Relaxed structures from a DFT study of Al on Si's site next to interstitial K in SiO2 (P3221)

They can include metastable forms, forms that only their symmetry keeps from distorting, and reference structures, such as a clean host or a free molecule. Many lattices were held, and may come from another functional. Learned potentials proposed many of the starting structures, and made any amorphous part.

A supercell with the defect (1 Al, 1 K, 96 O and 47 Si atoms, charge +1, net moment 1 μB), relaxed in HSE06:
145
Lattice="-12.2981 4.2602 0 -2.4596 -12.7805 0 7.3788 4.2602 10.8321" pbc="T T T"
Si -6.148 -10.555 0.03
Si -8.495 -6.276 0.009
Si -1.426 -2.233 0.015
Si -8.468 2.197 0.031
Si -13.148 -6.013 0.072
Si -10.985 -2.019 0.061
O -4.584 -10.419 0.456
O -2.159 -6.09 0.543
O -12.26 2.519 0.544
O -7.044 -6.011 0.646
O -9.542 -1.777 0.721
O -4.646 -1.797 0.68
O -11.859 -5.686 0.94
O -9.737 1.822 0.937
O -7.129 2.285 0.893
O -2.077 -10.839 0.991
O -7.086 -2.584 1.135
O -9.49 -6.8 1.17
O -4.614 -6.757 1.184
O -12.01 -2.497 1.207
O -2.275 -2.746 1.266
O -4.572 1.961 1.346
Si -3.552 -10.706 1.676
Si -11.151 2.038 1.652
Si -6.072 -6.504 1.831
Si -1.195 -6.498 1.771
Si -8.495 -2.272 1.84
Si -10.867 -6.492 1.938
Si -3.682 -2.251 1.883
Si -6.028 2.039 2.033
O 0.673 -3.6 2.325
O -1.506 0.654 2.315
O -11.542 -7.877 2.402
O -6.622 -7.861 2.492
O -1.713 -7.85 2.466
O -8.997 -3.62 2.562
O -4.295 -3.509 2.643
O -3.596 -9.575 2.812
O 1.29 -1.09 2.786
O -6.348 0.645 2.775
O -1.226 -5.32 2.867
O -8.332 -1.1 2.929
O -3.451 -1.028 2.898
O -6.043 -5.396 3.005
O -6.064 3.254 3.1
O -10.663 -5.542 3.21
Si -0.254 -4.208 3.501
Si -2.47 0.098 3.494
Si -10.062 4.251 3.514
Si -2.674 -8.492 3.582
Si -7.523 -8.414 3.712
Si -5.172 -4.268 3.735
Si -9.911 -4.227 3.743
Si -7.48 -0.005 3.725
O 1.257 1.113 4.127
O -3.376 1.279 4.096
O -10.989 -3.137 4.226
O -1.144 -3.039 4.158
O -3.625 -7.397 4.285
O -8.476 1.135 4.258
O -8.346 -7.225 4.429
O -6.156 -3.203 4.465
O 0.666 -4.867 4.638
O -1.769 -9.188 4.716
O -1.543 -0.502 4.666
O -9.17 3.603 4.691
O -4.198 -4.894 4.845
O -4.097 3.706 4.822
O -8.98 -4.704 4.985
O -6.719 -0.681 4.987
Si 1.236 -6.205 5.325
Si -1.086 -1.907 5.302
Si 1.233 2.202 5.315
Si -3.573 2.278 5.344
Si -8.566 2.283 5.388
Si -3.657 -6.281 5.452
Si -8.517 -6.127 5.602
Si -6.106 -2.032 5.562
O 0.389 -1.788 5.924
O -9.613 -1.659 5.922
O 2.728 2.372 5.881
O -7.101 2.586 5.996
O -2.189 -6.046 6.051
O -4.639 -1.775 6.132
O -2.176 2.501 6.098
O -7.115 -5.841 6.355
O -4.658 1.642 6.357
O 0.277 -6.7 6.533
O -2.082 -2.306 6.497
O 0.287 1.717 6.526
O -4.64 -6.733 6.649
O 2.793 -2.485 6.599
O -7.137 6.134 6.688
O -7.07 -2.642 6.788
Si 3.617 1.941 7.149
Si -6.047 2.019 7.078
Si -1.166 -6.514 7.205
Al -8.794 -2.371 7.206
Si 1.298 -2.284 7.162
Si -3.501 -2.181 7.205
Si -1.139 1.993 7.218
Si -6.008 -6.369 7.402
O 0.763 -3.668 7.794
O -3.824 -3.629 7.832
O 3.181 0.519 7.764
O -6.624 0.689 7.775
O -1.626 -7.912 7.857
O -1.635 0.626 7.899
O 2.852 -7.987 8.019
O -4.077 5.092 8.123
O -5.808 3.115 8.221
O 1.277 -1.178 8.337
O 3.366 3.045 8.311
O -1.116 -5.395 8.369
O -8.132 -1.322 8.44
O -3.509 -1.098 8.391
O -1.042 3.12 8.361
O -5.768 -5.195 8.519
Si -0.142 -4.274 8.986
Si 2.274 -0.081 8.963
Si -7.376 0.008 9.009
Si -0.087 4.231 9.016
Si -4.644 -4.162 9.091
Si -2.563 0.02 9.064
Si 4.305 4.099 9.058
Si -5.041 4.228 9.069
O 3.83 -3.3 9.709
O -1.036 -3.126 9.674
O -3.508 1.141 9.718
O 1.405 1.068 9.671
O -6.173 5.167 9.723
O -0.999 5.373 9.683
K -7.628 -3.818 9.76
O -5.386 -2.92 9.831
O 1.032 -7.542 9.852
O 0.815 -4.936 10.109
O 3.234 -0.758 10.067
O -6.288 -0.461 10.111
O -3.741 -4.87 10.193
O -1.654 -0.635 10.218
O 5.197 3.286 10.168
O -4.135 3.611 10.24
O 0.809 3.573 10.179
Si 3.744 -2.093 10.795
Si 1.304 2.187 10.822
